Simulation summary

Q: What does HSE06 hybrid DFT give for Li3NbSe3Te in R3m?
A: The calculated E$_{g}$ is 2.81 eV.